DFT results

| crystal | case | theory | remark | XPS chemical shift ΔEb of the O 1s level relative to its mean in the defect-free film [eV] |
|---|---|---|---|---|
| low-density a-InGaZnO4 (ρ = 5.53 g/cm³) | O atom (of a hydroxyl; neighbours Ga at 1.87 Å (which has 3 O), In at 2.18 Å (5 O); H at 0.984 Å; 0.98 Å from the defect) at an O vacancy holding two H (charge +2; as one H on metal and a hydroxyl; the missing O was bonded to 3 In and 1 Ga; nearest metals Ga at 1.9 Å, In at 2.3 Å, In at 2.4 Å, In at 2.6 Å and In at 3.5 Å) | HSE06 ΔSCF on r2SCAN geometries | a learned potential made the glass; includes a lasting rearrangement of the glass; without the cell's charged background, about 0.2 eV higher per unit of positive charge | 1.42 |